Computed values

Hf2Pt2Se3S5, sheet, +1.5% biaxial strain in its plane / r²SCAN+rVV10 / EA 4.80 eV
antimony telluride, sheet, -1.6% uniaxial strain along the shortest lattice vector / DFT (LDA) / EA 4.28 eV
gallium selenide, sheet / DFT-PBEsol / EA 3.90 eV
InGaSSe, sheet / r²SCAN+D3(BJ) / EA 4.54 eV
lead selenite, sheet, under an in-plane biaxial strain of +1.5% / WC / EA 2.36 eV
platinum disulfide, sheet, in the PtSe₂ lattice / HSEsol / EA 4.79 eV
PtAsF, sheet, +0.75% uniaxial strain in its plane, at right angles to a shortest lattice vector / DFT-PBE (remark: doubtful) / EA 4.12 eV
chromium(III) oxychloride, sheet / WC / EA 4.84 eV
SnGeBi4Te8, sheet / HSE06@PBE / EA 4.13 eV
Ge₂PBr, sheet / HSE06@PBE / EA 4.06 eV
Pt₃HfSe₈, sheet, under an in-plane biaxial strain of +0.8% / optB86b-vdW / EA 4.77 eV
WS2, sheet, +0.5% biaxial strain in its plane / DFT-PBEsol / EA 3.86 eV